Computed values

Formula, Space group, System, Method, Remark, Substitution energy [eV]
Ti3AlC2, P63/mmc, "Fe substituting for Al, 1 in 8", HSE, -, 1.8
PtNbS4, P-3m1, "Br_S (next to 3 Nb), 1 in every 16 substituted", r²SCAN, doubtful: it includes the strain energy of another functional's geometry, -0.4